BaCa4Zn(110) slab [P4/mmm, tetragonal], t_film = 10.8 Å
functional: r2SCAN meta-GGA
work function: 2.65 eV

PdTeSe(010) slab [P21/m, monoclinic], t_film = 5.9 Å
functional: HSE12s
work function: 5.32 eV

NbAsSe5, Ta substituting for Nb in a sheet, 1 in 4
functional: r2SCAN meta-GGA
remark: doubtful: the k-mesh, or the interpolation on it, may be too coarse
work function: 4.83 eV

Zr6C3O2(110) slab [C2/m, monoclinic], t_film = 14.1 Å
functional: HSE06 hybrid DFT
work function: 3.20 eV

Hf3Zr2CN4(110) slab [I4/mmm, tetragonal], t_film = 4.5 Å
functional: HSE12s
work function: 2.70 eV

HfTiCu3(100) slab [P4/nmm, tetragonal], t_film = 6.3 Å
functional: DFT (PBEsol)
work function: 3.90 eV

La5Ga2 [C2/c], (100) surface, 8.0 Å film
functional: vdW-DF-cx
work function: 1.63 eV

Mg2Pd(101) slab [I4/mcm, tetragonal], t_film = 8.4 Å
functional: r2SCAN+SOC
work function: 3.82 eV

Ta2Mo(100) slab [C2/m, monoclinic], t_film = 4.0 Å
functional: DFT (PBEsol)
work function: 4.20 eV

Sc5SiS5(100) slab [C2/m, monoclinic], t_film = 11.0 Å
functional: HSE06 hybrid DFT
work function: 3.54 eV

NbPt4Pd2(110) slab [C2/m, monoclinic], t_film = 10.7 Å
functional: HSE06 hybrid DFT
work function: 5.06 eV

Fe2TlSe2 [I4/mmm], (100) surface, 7.2 Å film
functional: DFT (PBEsol)
work function: 4.37 eV

Ca3Mg2Zn2, (100)-oriented slab, thickness: approx. 11 Å, indexing: ordered cell, substitution: Al for outermost Mg
functional: r2SCAN meta-GGA
work function: 3.42 eV

ScCu2Si(001) slab [Cmcm, orthorhombic], t_film = 6.3 Å
functional: HSE06 hybrid DFT
work function: 3.67 eV

MgPtAgGa(110) slab [F-43m, cubic], t_film = 4.5 Å
functional: r2SCAN+SOC
work function: 3.73 eV

Mn2Hg5(100) slab [P4/mbm, tetragonal], t_film = 4.9 Å
functional: DFT-LDA
work function: 2.94 eV

Ba2Pt2Al(11-20) slab [R-3m, rhombohedral], t_film = 4.4 Å
functional: HISS
work function: 2.11 eV

double perovskite Y2CoMnO6(010) slab, t_film = 8.3 Å
functional: r2SCAN meta-GGA
work function: 5.03 eV

Ta4In(100) slab [C2/m, monoclinic], t_film = 13.5 Å
functional: HSE06 hybrid DFT
work function: 4.28 eV

Y3PtZn3Si2(10-10) slab [P-62m, hexagonal], t_film = 11.7 Å
functional: r2SCAN+D3(BJ)-ATM
work function: 2.97 eV

CaRhIrSn2(100) slab [P4/nmm, tetragonal], t_film = 4.4 Å
functional: DFT-LDA
work function: 4.07 eV

MgTi2Ir2, (101)-oriented slab, thickness: approx. 11 Å, indexing: ordered cell, substitution: Co for outermost Ir
functional: r2SCAN meta-GGA
work function: 3.75 eV

Rb3K2AgSb2(10-10) slab [R-3m, rhombohedral], t_film = 8.7 Å
functional: r2SCAN meta-GGA
work function: 2.34 eV

Sc2FeSi2 [C2/m], (010) surface, 3.9 Å film
functional: HSE06 hybrid DFT
work function: 3.69 eV

Ti2MoAl3, (100)-oriented slab, thickness: approx. 8 Å, indexing: ordered cell, substitution: Ge for outermost Al
functional: DFT-LDA
work function: 3.86 eV

LaZn2GaAl, (100)-oriented slab, film thickness ca. 10 Å, Miller indices {100} in the underlying tetragonal lattice, Sn substitution at the outermost Al positions
functional: r2SCAN meta-GGA
work function: 3.93 eV

Au6InSn3(110) slab [Cmc21, orthorhombic], t_film = 13.9 Å
functional: r2SCAN meta-GGA
work function: 4.50 eV

Pd6Zn2B(111) slab [Fm-3m, cubic], t_film = 9.1 Å
functional: r2SCAN meta-GGA
work function: 4.72 eV

Zr2Ni7(001) slab [C2/m, monoclinic], t_film = 11.9 Å
functional: DFT-LDA
work function: 5.11 eV

BaCo2Si2, (101)-oriented slab, around 11 Å in thickness, indices relative to the ordered structure's axes
functional: BEEF-vdW
work function: 4.26 eV

Co4Ni3(0001) slab [P63/m, hexagonal], t_film = 7.9 Å
functional: DFT (PBEsol)
work function: 5.19 eV

Fe5Ni7(100) slab [C2/m, monoclinic], t_film = 15.8 Å
functional: r2SCAN meta-GGA
work function: 4.60 eV